DFT results

formula & system & functional & remark & unrelaxed charge transition level (-1 → 0, initial-state geometry) with respect to the valence band top of Si [eV] & E(q = 0, geometry of q = -1) − E(q = 0, relaxed geometry) [eV] & ΔQ (0/-1) [amu^½ Å] \\
\hline
Si dangling bond (backed by three O) near the interface of SiO2 on Si(001) under 1.5% biaxial tension & distance from interface 2 into the amorphous SiO$_{2}$: 3.6 Å & HSE06 hybrid DFT & one site in one model; one charge is only metastable; this method missed its lab check & 0.43 & 1.31 & 1.9 \\